DFT results

When C<sub>26</sub>H<sub>24</sub>Cl<sub>2</sub>N<sub>8</sub>NiO<sub>10</sub>S<sub>2</sub> (space group #2) is calculated with r²SCAN+rVV10, the absolute value of eQV_zz/h at the sulfur nucleus is 25.1 MHz, the highest ν<sub>NQR</sub>(S) is 13.0 MHz, the V<sub>zz</sub>(Cl) is 1.11 ×10²¹ V/m², the EFG asymmetry parameter η at the Cl site is 0.28, the absolute value of eQV_zz/h at the chlorine nucleus is 2.20 MHz and the highest ν<sub>NQR</sub>(Cl) is 1.11 MHz.
We ran r²SCAN on Ni<sub>3</sub>Sc<sub>2</sub>Si (space group #166) and found that its absolute value of eQV_zz/h at the nickel nucleus is 4.92 MHz, its highest ν<sub>NQR</sub>(Ni) is 2.64 MHz, its V<sub>zz</sub>(Si) is -0.12 ×10²¹ V/m² and its EFG asymmetry parameter η at the Si site is 0.00.
When GaCuNi<sub>2</sub> (space group #123) is calculated with r²SCAN, the absolute value of eQV_zz/h at the copper nucleus is 18.1 MHz, the highest ν<sub>NQR</sub>(Cu) is 9.06 MHz, the V<sub>zz</sub>(Ga) is -0.47 ×10²¹ V/m², the EFG asymmetry parameter η at the Ga site is 0.00, the absolute value of eQV_zz/h at the gallium nucleus is 1.93 MHz and the highest ν<sub>NQR</sub>(Ga) is 0.966 MHz.
We ran r²SCAN on ReCaBa<sub>2</sub>O<sub>6</sub> (space group #2) and found that its absolute value of eQV_zz/h at the calcium nucleus is 0.058 MHz, its highest ν<sub>NQR</sub>(Ca) is 0.012 MHz, its V<sub>zz</sub>(Re) is -21.0 ×10²¹ V/m², its EFG asymmetry parameter η at the Re site is 0.02, its absolute value of eQV_zz/h at the rhenium nucleus is 984 MHz and its highest ν<sub>NQR</sub>(Re) is 295 MHz.
We ran r²SCAN on AlPt<sub>2</sub>Mg<sub>2</sub> (space group #15) and found that its absolute value of eQV_zz/h at the aluminum nucleus is 14.6 MHz and its highest ν<sub>NQR</sub>(Al) is 4.24 MHz.
We ran r²SCAN on GaIn<sub>2</sub>La<sub>5</sub> (space group #55) and found that its absolute value of eQV_zz/h at the gallium nucleus is 13.2 MHz and its highest ν<sub>NQR</sub>(Ga) is 6.74 MHz.
We ran r²SCAN on LaCaF<sub>5</sub> (space group #15) and found that its absolute value of eQV_zz/h at the lanthanum nucleus is 76.9 MHz and its highest ν<sub>NQR</sub>(La) is 16.3 MHz.
We ran r²SCAN on Sc2Ir5GaB2 (space group P4/mbm) and found that its absolute value of eQV_zz/h at the gallium nucleus is 19.8 MHz, its highest ν<sub>NQR</sub>(Ga) is 9.90 MHz, its V<sub>zz</sub>(B) is 0.31 ×10²¹ V/m², its EFG asymmetry parameter η at the B site is 0.99, its absolute value of eQV_zz/h at the boron nucleus is 0.308 MHz and its highest ν<sub>NQR</sub>(B) is 0.177 MHz.
We ran r²SCAN+rVV10 on C9H10BrIO (space group P-1) and found that its absolute value of eQV_zz/h at the iodine nucleus is 2280 MHz, its highest ν<sub>NQR</sub>(I) is 642 MHz, its V<sub>zz</sub>(Br) is 40.6 ×10²¹ V/m², its EFG asymmetry parameter η at the Br site is 0.17, its absolute value of eQV_zz/h at the bromine nucleus is 303 MHz and its highest ν<sub>NQR</sub>(Br) is 152 MHz.
When RuNiSc<sub>6</sub> (space group #139) is calculated with r²SCAN, the absolute value of eQV_zz/h at the ruthenium nucleus is 24.4 MHz and the highest ν<sub>NQR</sub>(Ru) is 7.33 MHz.
We ran r²SCAN on CaSnB2S6 (space group R-3) and found that its absolute value of eQV_zz/h at the sulfur nucleus is 18.2 MHz and its highest ν<sub>NQR</sub>(S) is 10.1 MHz.
When Mo<sub>4</sub>ZrNa<sub>4</sub>O<sub>16</sub> (space group #88) is calculated with r²SCAN, the absolute value of eQV_zz/h at the zirconium nucleus is 17.4 MHz, the highest ν<sub>NQR</sub>(Zr) is 5.21 MHz, the V<sub>zz</sub>(Mo) is -5.61 ×10²¹ V/m², the EFG asymmetry parameter η at the Mo site is 0.70, the absolute value of eQV_zz/h at the molybdenum nucleus is 2.98 MHz and the highest ν<sub>NQR</sub>(Mo) is 0.830 MHz.
When InZn<sub>7</sub>Sr<sub>2</sub> (space group #115) is calculated with r²SCAN, the absolute value of eQV_zz/h at the indium nucleus is 123 MHz and the highest ν<sub>NQR</sub>(In) is 20.5 MHz.
When Rh<sub>2</sub>RuNiLa<sub>8</sub> (space group #10) is calculated with r²SCAN, the absolute value of eQV_zz/h at the ruthenium nucleus is 54.4 MHz, the highest ν<sub>NQR</sub>(Ru) is 14.5 MHz, the V<sub>zz</sub>(Rh) is -5.57 ×10²¹ V/m² and the EFG asymmetry parameter η at the Rh site is 0.79.
We ran r²SCAN+rVV10 on C<sub>14</sub>H<sub>18</sub>I<sub>2</sub>N<sub>2</sub> (space group #14) and found that its absolute value of eQV_zz/h at the iodine nucleus is 33.4 MHz and its highest ν<sub>NQR</sub>(I) is 9.45 MHz.
When TaTi<sub>2</sub>Mg<sub>3</sub>N<sub>6</sub> (space group #12) is calculated with r²SCAN, the absolute value of eQV_zz/h at the tantalum nucleus is 295 MHz and the highest ν<sub>NQR</sub>(Ta) is 57.2 MHz.